- SrTi(BO3)2 [R-3]: r2SCAN average Bader charge of Sr 1.70 e, average Bader charge of Ti 2.44 e, average Bader charge of B 2.42 e, average Bader charge of O -1.50 e
- SrBi₂Cu₂O₄Se₂ [I4/mmm, tetragonal]: r2SCAN+rVV10 mean Sr Bader volume 15.7 Å³, mean Bi Bader volume 21.6 Å³, mean Cu Bader volume 13.0 Å³, mean O Bader volume 14.4 Å³, mean Se Bader volume 27.3 Å³
- Ag₂SeO₃ [P2₁/c, monoclinic]: r2SCAN K/μ 5.41, vl 2.95 km s⁻¹, transverse sound velocity 1.14 km s⁻¹, mean sound speed 1.29 km s⁻¹, characteristic Debye temperature Θ 157 K, κL,min 0.49 W/(m·K)
- Zr3FeRh2 [P4/mmm]: r2SCAN mean Zr Bader volume 14.0 Å³, mean Fe Bader volume 18.3 Å³, mean Rh Bader volume 21.8 Å³